First-principles data

(111)-oriented polar orthorhombic Hf$_{0.5}$Zr$_{0.5}$O$_{2}$ (space group Pca2_1) between short-circuited nitrogen-terminated MoN(0001) electrodes (6 cation planes thick, ordered alloy, NiAs-type MoN strained to fit the film, abrupt single-domain model, polarization counted from cubic fluorite, at the interface that the polarization points toward) was studied in r²SCAN+rVV10 (remark: not checked against measurements; the electrode is strained by up to 5.4%; an electrode reconstructed), where its film–electrode spacing, measured from the outermost cations to the first electrode plane equals 2.17 Å, its electrode rumpling (first atomic layer) equals 0.18 Å, its net Bader charge on the half of the electrode adjacent to the interface equals -3.40 e/nm², its average Bader charge per O atom in the film's outermost O layer equals -1.07 e and its furthest extent of the film's oxygen beyond its last cation layer towards the electrode equals 0.92 Å.
Within r²SCAN+rVV10, a shorted capacitor of polar (Pca21) Hf0.5Zr0.5O2 (111) between Ru(0001) electrodes (6 cation planes thick, ordered alloy, hcp Ru strained to fit the film, abrupt single-domain model, polarization counted from cubic fluorite, with Ta in place of all the outermost cations and 1/2 O added for each outermost cation at its top interface, polarized toward the top interface, at the interface that the polarization points toward) (remark: not checked against measurements; the film became distorted at an interface; the film reconstructed here) is found to have a film–electrode spacing, measured from the outermost cations to the first electrode plane of 3.00 Å, an electrode rumpling (first atomic layer) of 0.08 Å, a net Bader charge on the half of the electrode adjacent to the interface of 1.37 e/nm², an average Bader charge per O atom in the film's outermost O layer of -1.17 e and a furthest extent of the film's oxygen beyond its last cation layer towards the electrode of 0.94 Å.
the Pt(111)/wz-Al$_{0.67}$Sc$_{0.33}$N(0001)/Pt(111) heterostructure under short-circuit conditions (8 cation planes thick, ordered alloy with zigzag chains of the rarer cation, fcc Pt strained to fit the film, abrupt single-domain model, with 1/3 N removed for each outermost cation at its top interface, polarized toward the top interface, at the interface that the polarization points toward) was studied in r²SCAN+rVV10 (remark: not checked against measurements), where its film–electrode spacing, measured from the outermost cations to the first electrode plane equals 1.99 Å, its electrode rumpling (first atomic layer) equals 0.42 Å, its net Bader charge on the half of the electrode adjacent to the interface equals -10.72 e/nm², its average Bader charge per N atom in the film's outermost N layer equals -2.28 e and its furthest extent of the film's nitrogen beyond its last cation layer towards the electrode equals -1.03 Å.
Within r²SCAN+rVV10, the W/o-Hf$_{0.5}$Zr$_{0.5}$O$_{2}$/W stack in short circuit ((001)-oriented Pca2_1 film, (111)-oriented metal) (8 cation planes thick, ordered alloy, bcc W strained to fit the film, abrupt single-domain model, polarization counted from cubic fluorite, at the interface that the polarization points away from) (remark: not checked against measurements; the electrode is strained by up to 6.7%) is found to have a film–electrode spacing, measured from the outermost cations to the first electrode plane of 2.95 Å, an electrode rumpling (first atomic layer) of 0.18 Å, a net Bader charge on the half of the electrode adjacent to the interface of 2.63 e/nm², an average Bader charge per O atom in the film's outermost O layer of -1.27 e and a furthest extent of the film's oxygen beyond its last cation layer towards the electrode of 1.73 Å.
Within r²SCAN+rVV10, a shorted capacitor of tetragonal (P4mm) PbTiO3 (001) between SrO-ended SrRuO3(001) electrodes (17 cation planes thick, ending in TiO2, cubic perovskite SrRuO3 strained to fit the film, abrupt single-domain model, at the interface that the polarization points away from) (remark: not checked against measurements) is found to have a film–electrode spacing, measured from the outermost cations to the first electrode plane of 2.02 Å, an electrode rumpling (first atomic layer) of 0.17 Å, a net Bader charge on the half of the electrode adjacent to the interface of 2.09 e/nm², an average Bader charge per O atom in the film's outermost O layer of -1.29 e and a furthest extent of the film's oxygen beyond its last cation layer towards the electrode of 0.18 Å.
the Mo/o-Hf$_{0.5}$Zr$_{0.5}$O$_{2}$/Mo stack in short circuit ((001)-oriented Pca2_1 film, (110)-oriented metal) (8 cation planes thick, ordered alloy, bcc Mo strained to fit the film, abrupt single-domain model, polarization counted from cubic fluorite, with 1 O removed for each outermost cation at its top interface, polarized away from the top interface, at the interface that the polarization points toward) was studied in r²SCAN+rVV10 (remark: not checked against measurements), where its film–electrode spacing, measured from the outermost cations to the first electrode plane equals 2.55 Å, its electrode rumpling (first atomic layer) equals 0.35 Å, its net Bader charge on the half of the electrode adjacent to the interface equals 0.32 e/nm², its average Bader charge per O atom in the film's outermost O layer equals -1.26 e and its furthest extent of the film's oxygen beyond its last cation layer towards the electrode equals 1.13 Å.
Within r²SCAN+rVV10, a shorted capacitor of tetragonal (P42/nmc) ZrO2 (100) between W(110) electrodes (8 cation planes thick, clamped to the polar phase's lattice, pseudocubic indices, fourfold axis in the plane along the polar phase's long axis, bcc W strained to fit the film, abrupt single-domain model, at the wider of its two interfaces) (remark: not checked against measurements) is found to have a film–electrode spacing, measured from the outermost cations to the first electrode plane of 2.66 Å, an electrode rumpling (first atomic layer) of 0.25 Å, a net Bader charge on the half of the electrode adjacent to the interface of 2.00 e/nm², an average Bader charge per O atom in the film's outermost O layer of -1.26 e and a furthest extent of the film's oxygen beyond its last cation layer towards the electrode of 1.17 Å.
a tetragonal P4mm PbTiO$_{3}$(001) ferroelectric capacitor with Pt(001) electrodes under short-circuit boundary conditions (9 cation planes thick, ending in PbO, fcc Pt strained to fit the film, abrupt single-domain model, at the interface that the polarization points away from) was studied in r²SCAN+rVV10 (remark: not checked against measurements), where its film–electrode spacing, measured from the outermost cations to the first electrode plane equals 2.59 Å, its electrode rumpling (first atomic layer) equals 0.30 Å, its net Bader charge on the half of the electrode adjacent to the interface equals 0.82 e/nm², its average Bader charge per O atom in the film's outermost O layer equals -1.06 e and its furthest extent of the film's oxygen beyond its last cation layer towards the electrode equals 0.45 Å.
Within r²SCAN+rVV10, a (001)-oriented SrRuO$_{3}$/P4mm-BaTiO$_{3}$/SrRuO$_{3}$ heterostructure with RuO$_{2}$-terminated electrodes under short-circuit boundary conditions (17 cation planes thick, ending in BaO, cubic perovskite SrRuO3 strained to fit the film, abrupt single-domain model, with La in place of all the outermost cations at its top interface, polarized away from the top interface, reached by spontaneous reversal from the opposite polarity, at the interface that the polarization points away from) (remark: not checked against measurements) is found to have a film–electrode spacing, measured from the outermost cations to the first electrode plane of 1.77 Å, an electrode rumpling (first atomic layer) of 0.20 Å, a net Bader charge on the half of the electrode adjacent to the interface of -3.67 e/nm², an average Bader charge per O atom in the film's outermost O layer of -1.21 e and a furthest extent of the film's oxygen beyond its last cation layer towards the electrode of -0.09 Å.
Within r²SCAN+rVV10, a tetragonal P4mm PbTiO$_{3}$(001) ferroelectric capacitor with Pd(001) electrodes under short-circuit boundary conditions (16 cation planes thick, ending in TiO2 below and PbO above, fcc Pd strained to fit the film, abrupt single-domain model, polarized away from the top interface, at the interface that the polarization points away from) (remark: not checked against measurements) is found to have a film–electrode spacing, measured from the outermost cations to the first electrode plane of 2.53 Å, an electrode rumpling (first atomic layer) of 0.32 Å, a net Bader charge on the half of the electrode adjacent to the interface of 0.73 e/nm², an average Bader charge per O atom in the film's outermost O layer of -1.15 e and a furthest extent of the film's oxygen beyond its last cation layer towards the electrode of 0.30 Å.
Within r²SCAN+rVV10, an MFM capacitor of tetragonal (P4mm) BaTiO$_{3}$ (001) with its TiN(001) top and bottom electrodes shorted (16 cation planes thick, ending in TiO2 below and BaO above, rock-salt TiN strained to fit the film, abrupt single-domain model, polarized away from the top interface, at the interface that the polarization points toward) (remark: not checked against measurements; the electrode is strained by up to 6.1%) is found to have a film–electrode spacing, measured from the outermost cations to the first electrode plane of 2.10 Å, an electrode rumpling (first atomic layer) of 0.24 Å, a net Bader charge on the half of the electrode adjacent to the interface of 2.25 e/nm², an average Bader charge per O atom in the film's outermost O layer of -1.30 e and a furthest extent of the film's oxygen beyond its last cation layer towards the electrode of 0.04 Å.
Within r²SCAN+rVV10, (001)-oriented polar orthorhombic Hf$_{0.5}$Zr$_{0.5}$O$_{2}$ (space group Pca2_1) between short-circuited titanium-terminated TiN(111) electrodes (8 cation planes thick, ordered alloy, rock-salt TiN strained to fit the film, abrupt single-domain model, polarization counted from cubic fluorite, with 1/6 O added for each outermost cation at its top interface, polarized toward the top interface, at the interface that the polarization points away from) (remark: not checked against measurements) is found to have a film–electrode spacing, measured from the outermost cations to the first electrode plane of 2.78 Å, an electrode rumpling (first atomic layer) of 0.15 Å, a net Bader charge on the half of the electrode adjacent to the interface of 6.18 e/nm², an average Bader charge per O atom in the film's outermost O layer of -1.40 e and a furthest extent of the film's oxygen beyond its last cation layer towards the electrode of 1.67 Å.
a hexagonal wurtzite Al$_{0.67}$Sc$_{0.33}$N(0001) slab between the Ti-terminated (111) surfaces of two TiN electrodes shorted together (8 cation planes thick, ordered alloy with zigzag chains of the rarer cation, rock-salt TiN strained to fit the film, single domain, with 1/3 N added for each outermost cation at its top interface, polarized away from the top interface, at the interface that the polarization points away from) was studied in r²SCAN+rVV10 (remark: not checked against measurements; the electrode is strained by up to 5.6%; an interface reacted), where its film–electrode spacing, measured from the outermost cations to the first electrode plane equals 2.48 Å, its electrode rumpling (first atomic layer) equals 0.04 Å, its net Bader charge on the half of the electrode adjacent to the interface equals 11.06 e/nm², its average Bader charge per N atom in the film's outermost N layer equals -1.94 e and its furthest extent of the film's nitrogen beyond its last cation layer towards the electrode equals 1.32 Å.
a tetragonal P4mm PbTiO$_{3}$(001) ferroelectric capacitor with V(001) electrodes under short-circuit boundary conditions (16 cation planes thick, ending in TiO2 below and PbO above, bcc V strained to fit the film, abrupt single-domain model, polarized toward the top interface, at the interface that the polarization points away from) was studied in r²SCAN+rVV10 (remark: not checked against measurements; the electrode is strained by up to 7.9%), where its film–electrode spacing, measured from the outermost cations to the first electrode plane equals 2.33 Å, its electrode rumpling (first atomic layer) equals 0.00 Å, its net Bader charge on the half of the electrode adjacent to the interface equals 4.99 e/nm², its average Bader charge per O atom in the film's outermost O layer equals -1.25 e and its furthest extent of the film's oxygen beyond its last cation layer towards the electrode equals 0.44 Å.
a tetragonal P4mm PbZr$_{0.5}$Ti$_{0.5}$O$_{3}$(001) ferroelectric capacitor with Cu(001) electrodes under short-circuit boundary conditions (17 cation planes thick, ending in (Zr,Ti)O2, ordered alloy, fcc Cu strained to fit the film, abrupt single-domain model, at the interface that the polarization points toward) was studied in r²SCAN+rVV10 (remark: not checked against measurements), where its film–electrode spacing, measured from the outermost cations to the first electrode plane equals 2.36 Å, its electrode rumpling (first atomic layer) equals 0.31 Å, its net Bader charge on the half of the electrode adjacent to the interface equals -1.40 e/nm², its average Bader charge per O atom in the film's outermost O layer equals -1.27 e and its furthest extent of the film's oxygen beyond its last cation layer towards the electrode equals -0.29 Å.
a short-circuited CoSi$_{2}$(110)/wurtzite AlN(0001)/CoSi$_{2}$(110) capacitor (8 cation planes thick, fluorite-type CoSi2 strained to fit the film, abrupt single-domain model, at the interface that the polarization points away from) was studied in r²SCAN+rVV10 (remark: not checked against measurements), where its film–electrode spacing, measured from the outermost cations to the first electrode plane equals 2.39 Å, its electrode rumpling (first atomic layer) equals 0.13 Å, its net Bader charge on the half of the electrode adjacent to the interface equals 6.00 e/nm², its average Bader charge per N atom in the film's outermost N layer equals -2.30 e and its furthest extent of the film's nitrogen beyond its last cation layer towards the electrode equals 0.73 Å.
wurtzite AlN(0001) sandwiched between short-circuited Ru(0001) electrodes (10 cation planes thick, hcp Ru strained to fit the film, abrupt single-domain model, at the interface that the polarization points away from) was studied in r²SCAN+rVV10 (remark: not checked against measurements), where its film–electrode spacing, measured from the outermost cations to the first electrode plane equals 2.64 Å, its electrode rumpling (first atomic layer) equals 0.05 Å, its net Bader charge on the half of the electrode adjacent to the interface equals 2.91 e/nm², its average Bader charge per N atom in the film's outermost N layer equals -2.08 e and its furthest extent of the film's nitrogen beyond its last cation layer towards the electrode equals 0.61 Å.
the Hf/o-HfO$_{2}$/Hf stack in short circuit ((001)-oriented Pca2_1 film, (0001)-oriented metal) (8 cation planes thick, hcp Hf strained to fit the film, abrupt single-domain model, polarization counted from cubic fluorite, at the interface that the polarization points toward) was studied in r²SCAN+rVV10 (remark: not checked against measurements; the electrode is strained by up to 5.6%), where its film–electrode spacing, measured from the outermost cations to the first electrode plane equals 2.65 Å, its electrode rumpling (first atomic layer) equals 0.67 Å, its net Bader charge on the half of the electrode adjacent to the interface equals 2.48 e/nm², its average Bader charge per O atom in the film's outermost O layer equals -1.37 e and its furthest extent of the film's oxygen beyond its last cation layer towards the electrode equals 1.25 Å.
a polar o-phase (Pca21) ZrO$_{2}$ (111) layer between two grounded Pt (111) contacts (6 cation planes thick, fcc Pt strained to fit the film, abrupt single-domain model, polarization counted from cubic fluorite, at the interface that the polarization points toward) was studied in r²SCAN+rVV10 (remark: not checked against measurements), where its film–electrode spacing, measured from the outermost cations to the first electrode plane equals 2.75 Å, its electrode rumpling (first atomic layer) equals 0.31 Å, its net Bader charge on the half of the electrode adjacent to the interface equals -1.60 e/nm², its average Bader charge per O atom in the film's outermost O layer equals -1.23 e and its furthest extent of the film's oxygen beyond its last cation layer towards the electrode equals 0.82 Å.
a shorted capacitor of tetragonal (P4mm) KNbO3 (001) between Pd(001) electrodes (17 cation planes thick, ending in KO, fcc Pd strained to fit the film, abrupt single-domain model, at the interface that the polarization points toward) was studied in r²SCAN+rVV10 (remark: not checked against measurements), where its film–electrode spacing, measured from the outermost cations to the first electrode plane equals 2.54 Å, its electrode rumpling (first atomic layer) equals 0.41 Å, its net Bader charge on the half of the electrode adjacent to the interface equals 0.58 e/nm², its average Bader charge per O atom in the film's outermost O layer equals -1.13 e and its furthest extent of the film's oxygen beyond its last cation layer towards the electrode equals 0.15 Å.
Within r²SCAN+rVV10, a shorted capacitor of wurtzite AlN (0001) between Co-ended CoAl(001) electrodes (8 cation planes thick, CsCl-type CoAl strained to fit the film, abrupt single-domain model, at the interface that the polarization points toward) (remark: not checked against measurements) is found to have a film–electrode spacing, measured from the outermost cations to the first electrode plane of 1.84 Å, an electrode rumpling (first atomic layer) of 0.18 Å, a net Bader charge on the half of the electrode adjacent to the interface of -6.20 e/nm², an average Bader charge per N atom in the film's outermost N layer of -2.33 e and a furthest extent of the film's nitrogen beyond its last cation layer towards the electrode of -0.54 Å.
Within r²SCAN+rVV10, a shorted MFM capacitor with a Pca21 ZrO$_{2}$(001) ferroelectric layer and SrVO$_{3}$(001) electrodes (VO$_{2}$ termination) (8 cation planes thick, cubic perovskite SrVO3 strained to fit the film, abrupt single-domain model, polarization counted from cubic fluorite, at the interface that the polarization points away from) (remark: not checked against measurements; the electrode is strained by up to 6.3%; an electrode reconstructed) is found to have a film–electrode spacing, measured from the outermost cations to the first electrode plane of 2.57 Å, an electrode rumpling (first atomic layer) of 2.01 Å, a net Bader charge on the half of the electrode adjacent to the interface of 2.18 e/nm², an average Bader charge per O atom in the film's outermost O layer of -1.29 e and a furthest extent of the film's oxygen beyond its last cation layer towards the electrode of 1.36 Å.